First-principles data

Formula & Space group & Method & Remark & ΔEf [eV atom⁻¹] \\
\hline
In2GaN3 & Cm & DFT (PBE) & - & -0.07 \\
WSiC2 & P3m1 & MACE-MPA-0 (machine-learned potential) & - & 0.09 \\
TiNbCN & R3m & DFT (r2SCAN) & doubtful: it includes the strain energy of another functional's geometry & -1.19 \\
BaSrHf2O6 & R3m & MACE-MPA-0+D3(BJ) (machine-learned potential) & doubtful & -3.61 \\
Pb3HgSe4 & R-3m & DFT (r2SCAN) & - & -0.53 \\
MgZn4Se3Te2 & R3m & DFT (PBE) & doubtful: it includes the strain energy of another functional's geometry & -0.63 \\
Cs5RbI6 & P-3m1 & SevenNet-0 (machine-learned potential) & - & -1.67 \\
Fe3Ni5Pt8 & Amm2 & PET-OMat-S (machine-learned potential) & - & -0.16 \\